Computed values

indium(III) phosphide (InP) (F-43m), Cu on In's site at the In core of the 90° Shockley partial, Burgers vector 1/6⟨112⟩, line along ⟨110⟩, glide plane (111), core structure: glide set, with the double-period reconstruction, one defect per 16.7 Å of line; r²SCAN; d_min(Cu–X) in bulk, X = any neighboring atom, charge state -2: 2.31 Å; net charge on the copper atom from Löwdin population analysis, for the bulk defect with total charge -2: 0.76 e